tantalum disilicide (TaSi₂) (P6₂22), carbon trapped by the tantalum vacancy, C coordinated by 4 Si; r2SCAN+rVV10 on rescaled r2SCAN geometries (remark: not checked against measurements); vacancy trapping energy of interstitial carbon neglecting zero-point energy (positive when trapping is favorable): 1.08 eV; trapping energy of interstitial carbon at the vacancy (positive if trapping is favourable, including r2SCAN zero-point energy): 1.11 eV
nickel monosilicide (NiSi) (Pnma), carbon trapped by the silicon vacancy, C coordinated by 5 Ni; PBEsol on rescaled r2SCAN geometries (remark: not checked against measurements); vacancy trapping energy of interstitial carbon neglecting zero-point energy (positive when trapping is favorable): 1.75 eV; trapping energy of interstitial carbon at the vacancy (positive if trapping is favourable, including r2SCAN zero-point energy): 1.79 eV
ditantalum nitride (Ta₂N) (P-31m), carbon trapped by the tantalum vacancy, 5 Ta neighboring C, with off-lattice displacement of host N; PBEsol on rescaled r2SCAN geometries (remark: not checked against measurements; the lowest interstitial has a host atom off its site, which may take a high barrier to reach; in the undisturbed crystal it would dissolve less, bind to vacancies more strongly and perhaps move faster); vacancy trapping energy of interstitial carbon neglecting zero-point energy (positive when trapping is favorable): 0.12 eV; trapping energy of interstitial carbon at the vacancy (positive if trapping is favourable, including r2SCAN zero-point energy): 0.13 eV
RuTi (Pm-3m), C trapped at a vacancy of Ti, C next to 4 Ru and 1 Ti; PBEsol on rescaled r2SCAN geometries (remark: not checked against measurements); vacancy trapping energy of interstitial carbon neglecting zero-point energy (positive when trapping is favorable): 0.44 eV; trapping energy of interstitial carbon at the vacancy (positive if trapping is favourable, including r2SCAN zero-point energy): 0.48 eV